We ran a constant relaxation time in r2SCAN on FeSi-type cobalt monosilicide (temperature: 300) and found that its Seebeck coefficient without doping at 300 K is 11 μV/K.

We ran a constant relaxation time in r2SCAN with spin-orbit coupling on BaTe$_{3}$Zr (No. 62) (temperature: 300) and found that its Seebeck coefficient without doping at 300 K is -21 μV/K.

When B$_{4}$Os$_{4}$Th (No. 86) (temperature: 300) is calculated with a constant relaxation time in r2SCAN with spin-orbit coupling, the Seebeck coefficient without doping at 300 K is 37 μV/K.